Simulation summary

FeSi-type manganese silicide | r2SCAN | magnetic moment per atom: 1.01 μ_B/atom; vs experiment: saturation moment per atom = 0.2 μB (B20, spontaneous moment per Mn; helimagnetic in zero field)
HfNi4Ag in F-43m | r2SCAN | volume per atom: 12.8 Å³/atom
ordered Cs2Li2CuGaSe2.5S1.5 in C2 | r2SCAN | formation energy per atom: -1.20 eV/atom
BaHgTe2 in Pa-3 | r2SCAN+rVV10 | density ρ: 6.28 g cm⁻³ | energy above the convex hull of competing phases: 46 meV/atom | E_coh: 3.09 eV/atom